First-principles data

## otherwise H-terminated Si(110), band of the Si-H stretch of SiH bonded to two Cl and Si (one mode per cell) at the reacting site after the step SiH2Cl2(g) → SiHCl2* + H* (at two bonded surface atoms (bare Si and bare Si)), computational cell 1.3 nm² in area
PBEsol results
remark: not checked against measurements; the product may have lower forms; rough, from few k-points
integrated IR absorption intensity per cell, summed over both in-plane polarisations: 220 km/mol

## NH2/NH-terminated β-Si3N4(0001) (6.0 NH2 nm⁻², 6.0 NH nm⁻²), band of the scissor of NH2 bonded to Mo (one mode per cell) at the reacting site after the step N-MoF5* + NH3 → N-MoF4(NH2)* + HF (earlier: MoF6 binds at N-H and loses F as HF; one surface proton had also moved), computational cell 1.5 nm² in area
rev-vdW-DF2 results
remark: not checked against measurements; the product may have lower forms
absolute IR intensity A per cell (E-field perpendicular to the surface): 13 km/mol

## amorphous SiO2 with 4.1 OH per nm², band of the antisymmetric C-H stretch of CH2 bonded to C and Si (mixed with the antisymmetric C-H stretch of CH2 bonded to two C; one mode per cell) at the reacting site after the step O-H* + Si(nPr)(OMe)3 → O-Si(nPr)(OMe)2* + MeOH, 1.5 nm² cell
rev-vdW-DF2 results
remark: not checked against measurements; one small patch, and a learned potential made the glass; the product may have lower forms
absolute IR intensity A per cell (E-field perpendicular to the surface): 0.2 km/mol

## GaN(10-10), with one NH2 on each top Ga and one H on each top N, band of the bend of NH bonded to three Ga (12 modes per cell), 1.0 nm² cell
rev-vdW-DF2 results
remark: not checked against measurements
absolute IR intensity A per cell (E-field perpendicular to the surface): 0.5 km/mol

## AlN(10-10) slab with a single H adsorbed on every top-layer N and a single NH2 on every top-layer Al, band of the symmetric N-H stretch of NH2 bonded to Al (one mode per cell) at the reacting site after the step N-H* + Hf(NEtMe)4 → N-Hf(NEtMe)3* + HNEtMe, computational cell 0.9 nm² in area
rev-vdW-DF2 results
remark: not checked against measurements; the product may have lower forms
absolute IR intensity A per cell (E-field perpendicular to the surface): 5.7 km/mol

## hydroxylated monoclinic HfO2(-111), with 2.3 terminal OH and 2.3 bridging OH per nm², band of the bend of OH bonded to two Hf (the 3rd highest in wavenumber of 3 such; one mode per cell) at the reacting site after the step OH* + EtSH → SEt* + H2O, 1.3 nm² cell
PBEsol results
remark: not checked against measurements; the product may have lower forms; rough, from few k-points
integrated IR absorption intensity per cell, summed over both in-plane polarisations: 150 km/mol

## Ge(100)-(2×1), with one OH and one H on each dimer, and every OH on the same side of the row, band of the Ge-O stretch of OH bonded to Ge and Hf (one mode per cell) at the reacting site after the step O-H* + HfCl4 → O-HfCl3* + HCl, 1.3 nm² cell
rev-vdW-DF2 results
remark: not checked against measurements; the product may have lower forms
absolute IR intensity A per cell (E-field perpendicular to the surface): 14 km/mol

## hydroxylated α-Al2O3(0001), with 15.3 bridging OH per nm², band of the bend of OH bonded to two Al (the 3rd highest in wavenumber of 3 such; one mode per cell) at the reacting site before the step O-H* + MoOCl4 → O-MoOCl3* + HCl, 1.4 nm² cell
r2SCAN+rVV10 results
remark: not checked against measurements; less sure, as it couples to atoms that were held
absolute IR intensity A per cell (E-field perpendicular to the surface): 1.0 km/mol

## bare Ru(0001), band of the C-H stretch of CH3 bonded to N (the 3rd highest in wavenumber of 5 such; one mode per cell) at the reacting site after the step Hf(NMe2)4 → Hf(NMe2)3* + NMe2*, 1.0 nm² cell
rev-vdW-DF2 results
remark: not checked against measurements; the product may have lower forms
absolute IR intensity A per cell (E-field perpendicular to the surface): 1.3 km/mol

## GaAs(100)-(2×2), ending in As dimers with one H each, band of the bend of AsH bonded to As and two Ga (the higher in wavenumber of 2 such; 4 modes per cell), computational cell 1.3 nm² in area
rev-vdW-DF2 results
remark: not checked against measurements
absolute IR intensity A per cell (E-field perpendicular to the surface): 0.4 km/mol